DFT results

LaB<sub>6</sub> (Pm-3m, No. 221), Zr incorporated on the La sublattice, site fraction 1/4
functional: PBEsol
remark: doubtful
substitution energy E<sub>sub</sub>: 3.18 eV

CdI2-type SnSe<sub>2</sub>, I incorporated on the Se sublattice, site fraction 1/18
functional: MACE-MPA-0+D3(BJ) (machine-learned potential)
substitution energy E<sub>sub</sub>: -0.34 eV

MoP (P3m1, No. 156), S incorporated on the P sublattice, site fraction 1/18
functional: rVV10
remark: doubtful: it includes the strain energy of another functional's geometry
substitution energy E<sub>sub</sub>: 0.39 eV

wurtzite InN (P63mc), Ge substituting for N, 1 in 18
functional: r²SCAN+D3(BJ)-ATM
remark: doubtful: it includes the strain energy of another functional's geometry
substitution energy E<sub>sub</sub>: 3.28 eV

CsCl-type LiHg, Pb incorporated on the Hg sublattice, site fraction 1/16
functional: SCAN
remark: doubtful: it includes the strain energy of another functional's geometry
substitution energy E<sub>sub</sub>: 0.11 eV

In<sub>3</sub>GaTe<sub>2</sub>Se<sub>2</sub> (P3m1, No. 156), Cd incorporated on the In sublattice (next to 1 In and 3 Te), site fraction 1/12
functional: r²SCAN+rVV10
remark: doubtful: it includes the strain energy of another functional's geometry
substitution energy E<sub>sub</sub>: 0.79 eV

Ge2Si (P3m1), As substituting for Si (site 1 of 2), under +4.5% of biaxial strain in the (0001) plane ({111} on the underlying cubic axes), 1 in 8
functional: PBEsol
remark: doubtful
substitution energy E<sub>sub</sub>: 0.05 eV

Ti<sub>4</sub>Al<sub>2</sub>CN (P-3m1, No. 164), Sn incorporated on the Al sublattice, site fraction 1/8
functional: optB88-vdW
remark: doubtful: it includes the strain energy of another functional's geometry
substitution energy E<sub>sub</sub>: 0.07 eV

Bi<sub>2</sub>Sb<sub>4</sub>Te<sub>9</sub> (P-1, No. 2), Se incorporated on the Te sublattice (site 3 of 5), site fraction 1/18
functional: PBE+D3(BJ)
substitution energy E<sub>sub</sub>: -0.20 eV

hexagonal close-packed Os, substitutional Ag dopant, site fraction 1/36
functional: RPBE
remark: doubtful: it includes the strain energy of another functional's geometry
substitution energy E<sub>sub</sub>: 2.34 eV

α-cristobalite GeO2 (P41212), B substituting for Ge, 1 in 8
functional: PET-OMat-S+D3(BJ) (machine-learned potential)
substitution energy E<sub>sub</sub>: 0.46 eV

W<sub>2</sub>Se<sub>3</sub>Te (P3m1, No. 156), Bi incorporated on the Te sublattice, site fraction 1/4
functional: PBEsol
remark: doubtful: it includes the strain energy of another functional's geometry
substitution energy E<sub>sub</sub>: 1.50 eV